| Compound | Space group | Theory | Result |
|---|---|---|---|
| orthorhombic Al4 Ba1 Sr2 | Immm | r2SCAN | mean atoms-in-molecules (AIM) basin volume for Ba 29.9 Å3; mean atoms-in-molecules (AIM) basin volume for Sr 24.8 Å3; mean atoms-in-molecules (AIM) basin volume for Al 37.9 Å3 |
| orthorhombic C2H6AlF4N5 | Fdd2 | r2SCAN+rVV10 | mean atoms-in-molecules (AIM) basin volume for Al 3.0 Å3; mean atoms-in-molecules (AIM) basin volume for C 4.7 Å3; mean atoms-in-molecules (AIM) basin volume for N 15.4 Å3; mean atoms-in-molecules (AIM) basin volume for H 2.6 Å3; mean atoms-in-molecules (AIM) basin volume for F 14.7 Å3 |
| hexagonal Nb1 Ti2 Zn6 | P6/mmm | r2SCAN | mean atoms-in-molecules (AIM) basin volume for Ti 11.9 Å3; mean atoms-in-molecules (AIM) basin volume for Nb 15.9 Å3; mean atoms-in-molecules (AIM) basin volume for Zn 16.0 Å3 |
| MoZn2 | Fd-3m | r2SCAN | mean atoms-in-molecules (AIM) basin volume for Mo 16.7 Å3; mean atoms-in-molecules (AIM) basin volume for Zn 12.2 Å3 |
| tetragonal Ge1 Sn1 Te2 Zr2 | P-4m2 | r2SCAN | mean atoms-in-molecules (AIM) basin volume for Zr 15.3 Å3; mean atoms-in-molecules (AIM) basin volume for Sn 23.9 Å3; mean atoms-in-molecules (AIM) basin volume for Ge 22.4 Å3; mean atoms-in-molecules (AIM) basin volume for Te 31.0 Å3 |
| orthorhombic Al1 Ni5 Y12 | Immm | r2SCAN | mean atoms-in-molecules (AIM) basin volume for Y 21.7 Å3; mean atoms-in-molecules (AIM) basin volume for Ni 27.8 Å3; mean atoms-in-molecules (AIM) basin volume for Al 44.1 Å3 |
| trigonal Al2 Ge2 Mg1 | P-3m1 | r2SCAN | mean atoms-in-molecules (AIM) basin volume for Mg 6.9 Å3; mean atoms-in-molecules (AIM) basin volume for Al 8.5 Å3; mean atoms-in-molecules (AIM) basin volume for Ge 37.2 Å3 |
| Pd2AuAl2 | P4/mbm | r2SCAN | mean atoms-in-molecules (AIM) basin volume for Pd 20.9 Å3; mean atoms-in-molecules (AIM) basin volume for Au 21.4 Å3; mean atoms-in-molecules (AIM) basin volume for Al 6.3 Å3 |
| trigonal MnCm6Si2S14 | P3 | r2SCAN | mean atoms-in-molecules (AIM) basin volume for Mn 11.1 Å3; ⟨V_Bader⟩(Cm) 19.2 Å3; mean atoms-in-molecules (AIM) basin volume for Si 5.4 Å3; mean atoms-in-molecules (AIM) basin volume for S 25.9 Å3 |
| orthorhombic Ru5 V2 W1 | Pbam | r2SCAN | mean atoms-in-molecules (AIM) basin volume for V 9.2 Å3; mean atoms-in-molecules (AIM) basin volume for W 13.2 Å3; mean atoms-in-molecules (AIM) basin volume for Ru 16.1 Å3 |
| trigonal Al1 Ni4 Sb1 Zr2 | P-3m1 | r2SCAN | mean atoms-in-molecules (AIM) basin volume for Zr 13.7 Å3; mean atoms-in-molecules (AIM) basin volume for Ni 16.1 Å3; mean atoms-in-molecules (AIM) basin volume for Al 8.5 Å3; mean atoms-in-molecules (AIM) basin volume for Sb 21.0 Å3 |
| orthorhombic Co2 Ir1 W1 | Ama2 | r2SCAN | mean atoms-in-molecules (AIM) basin volume for W 13.1 Å3; mean atoms-in-molecules (AIM) basin volume for Co 10.7 Å3; mean atoms-in-molecules (AIM) basin volume for Ir 16.2 Å3 |
| monoclinic Ga4 Hg1 Mn1 Se8 | C2 | r2SCAN+rVV10 | mean atoms-in-molecules (AIM) basin volume for Hg 25.6 Å3; mean atoms-in-molecules (AIM) basin volume for Mn 15.4 Å3; mean atoms-in-molecules (AIM) basin volume for Ga 14.6 Å3; mean atoms-in-molecules (AIM) basin volume for Se 31.5 Å3 |
| hexagonal Au5 Zr1 | P-62m | r2SCAN | mean atoms-in-molecules (AIM) basin volume for Zr 12.9 Å3; mean atoms-in-molecules (AIM) basin volume for Au 19.1 Å3 |
| tetragonal Ge2 In1 Ni9 | P4/mmm | r2SCAN | mean atoms-in-molecules (AIM) basin volume for Ni 11.1 Å3; mean atoms-in-molecules (AIM) basin volume for In 13.8 Å3; mean atoms-in-molecules (AIM) basin volume for Ge 12.4 Å3 |
| tetragonal As1 La4 Se3 | I4/mmm | r2SCAN+rVV10 | mean atoms-in-molecules (AIM) basin volume for La 23.3 Å3; mean atoms-in-molecules (AIM) basin volume for As 35.1 Å3; mean atoms-in-molecules (AIM) basin volume for Se 32.9 Å3 |
| hexagonal Ge1 Sr1 Zn1 | P-6m2 | r2SCAN | mean atoms-in-molecules (AIM) basin volume for Sr 20.4 Å3; mean atoms-in-molecules (AIM) basin volume for Zn 22.0 Å3; mean atoms-in-molecules (AIM) basin volume for Ge 31.5 Å3 |
| tetragonal Fe1 Ge1 Mn2 N1 | P4/mmm | r2SCAN | mean atoms-in-molecules (AIM) basin volume for Mn 10.6 Å3; mean atoms-in-molecules (AIM) basin volume for Fe 11.0 Å3; mean atoms-in-molecules (AIM) basin volume for Ge 19.4 Å3; mean atoms-in-molecules (AIM) basin volume for N 9.3 Å3 |
| Ga2GeO4 | Ama2 | r2SCAN | mean atoms-in-molecules (AIM) basin volume for Ga 9.1 Å3; mean atoms-in-molecules (AIM) basin volume for Ge 20.7 Å3; mean atoms-in-molecules (AIM) basin volume for O 15.9 Å3 |
| monoclinic C3H5LiO2 | P2_1/c | r2SCAN+rVV10 | mean atoms-in-molecules (AIM) basin volume for Li 3.0 Å3; mean atoms-in-molecules (AIM) basin volume for H 7.4 Å3; mean atoms-in-molecules (AIM) basin volume for C 7.9 Å3; mean atoms-in-molecules (AIM) basin volume for O 16.7 Å3 |
| orthorhombic Au6 In1 Zn1 | Fmmm | r2SCAN | mean atoms-in-molecules (AIM) basin volume for Au 19.3 Å3; mean atoms-in-molecules (AIM) basin volume for Zn 12.0 Å3; mean atoms-in-molecules (AIM) basin volume for In 15.1 Å3 |
| monoclinic Ag8 Sc2 Zn1 | C2/m | r2SCAN | mean atoms-in-molecules (AIM) basin volume for Sc 11.4 Å3; mean atoms-in-molecules (AIM) basin volume for Ag 19.7 Å3; mean atoms-in-molecules (AIM) basin volume for Zn 15.2 Å3 |
| orthorhombic Cu3 Mg1 Si2 | Immm | r2SCAN | mean atoms-in-molecules (AIM) basin volume for Mg 5.5 Å3; mean atoms-in-molecules (AIM) basin volume for Cu 14.5 Å3; mean atoms-in-molecules (AIM) basin volume for Si 17.3 Å3 |
| monoclinic Ba1 Ge1 O5 Ru1 | C2/c | r2SCAN | mean atoms-in-molecules (AIM) basin volume for Ba 22.5 Å3; mean atoms-in-molecules (AIM) basin volume for Ge 8.0 Å3; mean atoms-in-molecules (AIM) basin volume for Ru 11.1 Å3; mean atoms-in-molecules (AIM) basin volume for O 13.6 Å3 |
| monoclinic C14H16BrNO4 | P2_1 | r2SCAN+rVV10 | mean atoms-in-molecules (AIM) basin volume for C 9.3 Å3; mean atoms-in-molecules (AIM) basin volume for H 6.4 Å3; mean atoms-in-molecules (AIM) basin volume for O 15.3 Å3; mean atoms-in-molecules (AIM) basin volume for N 13.5 Å3; mean atoms-in-molecules (AIM) basin volume for Br 35.5 Å3 |
| Bi3InTe4 | Pm | r2SCAN+rVV10 | mean atoms-in-molecules (AIM) basin volume for Bi 30.9 Å3; mean atoms-in-molecules (AIM) basin volume for In 21.2 Å3; mean atoms-in-molecules (AIM) basin volume for Te 39.3 Å3 |
| cubic Cr1 Ir1 Si1 V1 | F-43m | r2SCAN | mean atoms-in-molecules (AIM) basin volume for V 8.9 Å3; mean atoms-in-molecules (AIM) basin volume for Cr 10.6 Å3; mean atoms-in-molecules (AIM) basin volume for Ir 19.1 Å3; mean atoms-in-molecules (AIM) basin volume for Si 11.2 Å3 |
| monoclinic Fe1 Pd1 Sb4 | P2/m | r2SCAN | mean atoms-in-molecules (AIM) basin volume for Fe 13.3 Å3; mean atoms-in-molecules (AIM) basin volume for Pd 19.3 Å3; mean atoms-in-molecules (AIM) basin volume for Sb 24.9 Å3 |
| monoclinic Ag1 Bi1 Ca1 Se3 | P2_1/m | r2SCAN+rVV10 | mean atoms-in-molecules (AIM) basin volume for Ag 19.3 Å3; mean atoms-in-molecules (AIM) basin volume for Ca 14.5 Å3; mean atoms-in-molecules (AIM) basin volume for Bi 22.6 Å3; mean atoms-in-molecules (AIM) basin volume for Se 32.2 Å3 |
| monoclinic Au2 Ni1 Pd6 | C2/m | r2SCAN | mean atoms-in-molecules (AIM) basin volume for Ni 11.2 Å3; mean atoms-in-molecules (AIM) basin volume for Pd 15.2 Å3; mean atoms-in-molecules (AIM) basin volume for Au 17.2 Å3 |
| monoclinic Ag1 Cl8 Na2 Pa1 | P2/m | r2SCAN+rVV10 | mean atoms-in-molecules (AIM) basin volume for Na 9.6 Å3; mean atoms-in-molecules (AIM) basin volume for Ag 22.3 Å3; mean atoms-in-molecules (AIM) basin volume for Pa 17.6 Å3; mean atoms-in-molecules (AIM) basin volume for Cl 33.3 Å3 |
| NdCoSi2 | Cmcm | r2SCAN | mean atoms-in-molecules (AIM) basin volume for Nd 18.6 Å3; mean atoms-in-molecules (AIM) basin volume for Co 14.6 Å3; mean atoms-in-molecules (AIM) basin volume for Si 17.7 Å3 |